Task: estimate the r2SCAN result for interstitial B at the coincidence interface of B20 CoSi(001) with Ta-terminated WC-type TaN(0001) (1.54 nm² of interface per solute atom, surface cell ratio 8:21, relative rotation 0°, residual TaN strain -0.5% / -1.5%) (remark: not checked against measurements; an idealized interface, with no sites tried inside the TaN; r2SCAN probably overstates its magnetism; the host has moments that may be an artifact; the interface was relaxed in a higher electronic state).
Answer: E_seg,min (bulk interstitial reference in CoSi, negative = bound) -2.75 eV